Calculated properties

When a (110) film of SrFeN2 (about 9 Å thick (on the ordered crystal's own axes)) is calculated with SOGGA, the density of states within about 0.2 eV of the Fermi energy is 0.636 states/eV per atom. We ran r2SCAN+SOC on the (112̄0) surface plane of rhombohedral LaIrAs₂ (R3̄m, rhombohedral) (slab thickness = 10.2 Å) and found that its density of states within about 0.2 eV of the Fermi energy is 0.410 states/eV per atom. When the (10-10) surface of ReO3 (P6/mmm) (12.3 Å film) is calculated with DFT (PBEsol), the density of states within about 0.2 eV of the Fermi energy is 0.252 states/eV per atom. When the (100) surface plane of tetragonal LaRhPdSi₂ (I4̄m2, tetragonal) (slab thickness = 4.1 Å) is calculated with hybrid DFT (HSE06), the density of states within about 0.2 eV of the Fermi energy is 0.541 states/eV per atom. We ran DFT (PBEsol) on the (101) surface plane of tetragonal VIr₃In₂ (P4/mmm, tetragonal) (slab thickness = 5.6 Å) and found that its density of states within about 0.2 eV of the Fermi energy is 0.785 states/eV per atom. When Ru2RhNi2Al5 (P4mm) is calculated with DFT (r2SCAN), the density of states within about 0.2 eV of the Fermi energy is 0.422 states/eV per atom. We ran r2SCAN+SOC on the (11-20) surface of Y2TeS (P63/mmc) (8.0 Å film) and found that its density of states within about 0.2 eV of the Fermi energy is 0.638 states/eV per atom. We ran HISS on the (001) surface plane of triclinic Cu₇GaAl₄ (P1̄, triclinic) (slab thickness = 19.0 Å) and found that its density of states within about 0.2 eV of the Fermi energy is 0.235 states/eV per atom. When the (100) surface of In3Al2P5 (C2/m) (16.2 Å film) is calculated with DFT (PBEsol) (remark: doubtful), the density of states within about 0.2 eV of the Fermi energy is 0.298 states/eV per atom. We ran DFT (PBEsol) on the (100) surface of PtNi4Cu4 (I4/mmm) (7.6 Å film) and found that its density of states within about 0.2 eV of the Fermi energy is 1.174 states/eV per atom, its spin polarization around the Fermi energy is -56.44 % and its largest atomic spin magnetic moment is 0.635 μ_B. When the (112̄0) surface plane of hexagonal MgYbGa₄ (P6̄m2, hexagonal) (slab thickness = 10.9 Å) is calculated with r2SCAN+SOC, the density of states within about 0.2 eV of the Fermi energy is 1.327 states/eV per atom. We ran hybrid DFT (HSE06) on a thin (100)-oriented layer of Ta₄Co₅ (parent-cubic {110} orientation, thickness of about 12 Å, with replacement of the outermost cobalt by ruthenium) and found that its density of states within about 0.2 eV of the Fermi energy is 0.521 states/eV per atom.